DFT results

When a surface Si atom (bonded to 3 N, and to N of the adsorbate; 0.2 Å below the adsorbate-free surface's top heavy atom; one of 2 alike) beside reacted Ta(NMe2)5 (split into C8H23N4Ta (on N and Si), H (on N) and C2H6N (on Si)) on bare (0001)-oriented β-Si3N4 surface (surface concentration Γ = 0.67 nm⁻²) is calculated with r2SCAN ΔSCF on r2SCAN+rVV10 geometries (remark: its lab check passed, but had no case like this; the surface is metastable, as it has a lower form; other products may be lower), the Si 2p3/2 BE (vs. E_vac of the adsorbate-free surface, one-point calibration to experiment) is 107.11 eV, the Si 2p3/2 BE shift from the substrate signal is 0.30 eV, the ΔBE_initial(Si 2p3/2) vs. substrate peak is 0.42 eV and the final-state contribution to the Si 2p3/2 core-level shift relative to the substrate peak is -0.12 eV.

We ran HSE06 ΔSCF on r2SCAN+rVV10 geometries on a surface Si atom (bonded to 3 Si, and to Al of the adsorbate; 1.1 Å below the adsorbate-free surface's top heavy atom; one of 2 alike) beside reacted AlMe2Cl (split into CH3AlCl (on Si) and CH3 (on Si)) on bare Si(111), with adatoms and rest atoms (2×2) (coverage 0.65 per nm²) (remark: its lab check passed, but had no case like this; the real surface's full reconstruction is left out; other products may be lower) and found that its Si 2p3/2 BE (vs. E_vac of the adsorbate-free surface, one-point calibration to experiment) is 103.83 eV and its Si 2p3/2 BE shift from the substrate signal is -0.27 eV.